DFT results

Within DFT (r2SCAN), an extra Al atom in amorphous Nb2O5 (charge +3, mean over cells) (remark: not checked against measurements; a learned potential made the glass) is found to have a barrier to diffuse 10 Å from its lowest-energy site of 2.02 eV.
an extra Cu atom in amorphous GeO2 (charge 0, mean over cells) was studied in DD-PBE0 on r²SCAN geometries (remark: not checked against measurements; a learned potential made the glass), where its barrier to diffuse 10 Å from its lowest-energy site equals 2.31 eV.
Within PBEsol on r²SCAN geometries, a-SiO$_2$ (low density) containing one interstitial Al atom (charge state +1, averaged over cells) (remark: not checked against measurements; the glass is a bond-switching model; an electronic state is unsure) is found to have a barrier to diffuse 10 Å from its lowest-energy site of 2.41 eV.
Li_i in amorphous Al$_3$O$_3$N (charge state +1, averaged over cells) was studied in PBEsol on r²SCAN geometries (remark: not checked against measurements; a learned potential made the glass), where its barrier to diffuse 10 Å from its lowest-energy site equals 2.05 eV.
Cd_i in amorphous SiO$_2$ (charge state 0, averaged over cells) was studied in r²SCAN+rVV10 on r²SCAN geometries (remark: not checked against measurements; a learned potential made the glass), where its barrier to diffuse 10 Å from its lowest-energy site equals 1.35 eV.
an extra Mo atom in amorphous TiO2 (charge +3, mean over cells) was studied in PBEsol on r²SCAN geometries (remark: not checked against measurements; a learned potential made the glass; a lower path may be missing; charge or spin leaves the guest in some cells; an electronic state is unsure), where its barrier to diffuse 10 Å from its lowest-energy site equals 2.88 eV.
Within DD-PBE0 on r²SCAN geometries, Mg_i in amorphous SiO$_2$ (charge state +2, averaged over cells) (remark: not checked against measurements; a learned potential made the glass) is found to have a barrier to diffuse 10 Å from its lowest-energy site of 1.34 eV.
Al_i in a-SiOCN:H (11% H) (charge state +1, averaged over cells) was studied in PBEsol on r²SCAN geometries (remark: not checked against measurements; the glass is a bond-switching model), where its barrier to diffuse 10 Å from its lowest-energy site equals 2.69 eV.
Within HSE06 on r²SCAN geometries, an extra Mo atom in amorphous SiOₓ with x = 1.5 (charge +1, mean over cells) (remark: not checked against measurements; the glass is a bond-switching model; an electronic state is unsure; a saddle is unconfirmed) is found to have a barrier to diffuse 10 Å from its lowest-energy site of 1.78 eV.
Within PBEsol on r²SCAN geometries, K_i in a-SiOCN:H (11% H) (charge state +1, averaged over cells) (remark: not checked against measurements; the glass is a bond-switching model) is found to have a barrier to diffuse 10 Å from its lowest-energy site of 1.02 eV.
an extra Sn atom in amorphous Si3N4 (charge 0, mean over cells) was studied in PBEsol on r²SCAN geometries (remark: not checked against measurements; a learned potential made the glass; the guest binds to a flaw of the glass in some cells; may be too low, as a lower state was found; an electronic state is unsure; a lower path may be missing), where its barrier to diffuse 10 Å from its lowest-energy site equals 5.63 eV.
an extra Mo atom in organosilicate glass (SiCOH) with one methyl group to three Si (charge +1, mean over cells) was studied in HSE06 on r²SCAN geometries (remark: not checked against measurements; the glass is a bond-switching model), where its barrier to diffuse 10 Å from its lowest-energy site equals 0.71 eV.